Computed values

- H loss from adsorbed CH3CH2I to give CH3CHI* and H* on Ir(111) after preadsorption of 1.9 C5H5 per nm², periodic surface cell of 1.61 square nanometres: rev-vdW-DF2 (remark: this method missed its lab check on clean surfaces' barriers; the layer has a lower arrangement that the search missed; the clean surface's cell may differ in width; further bonds break past the saddle) ΔΔE_TS (covered − clean, each vs. gas phase) 0.46 eV
- hydroxylated monoclinic ZrO2(-111), with 4.5 bridging OH per nm², C atom (bonded to 2 H and 2 C; one of 2 alike) of intact adsorbed BuNH2, coverage 0.75 per nm²: r²SCAN on r²SCAN+rVV10 geometries (remark: a bond of the surface opens) ground-state Bader charge of C 0.04 e, QTAIM charge of C in the presence of the core hole, including the hole's charge -1.05 e, core-hole-induced increase in the adsorbate's Bader electron count (overestimates CT) 0.08